Simulation summary

Within r²SCAN+rVV10, against HSE06's band edges, a substitutional Ge impurity at the As site (Ge_As) in As₂STe₂ in #166 is found to have a donor energy level below the bottom of the conduction band of 0.82 eV, a dopant acceptor level above the VBM of 0.19 eV and a min(E_T − E_V, E_C − E_T) for the deepest defect level of 0.19 eV.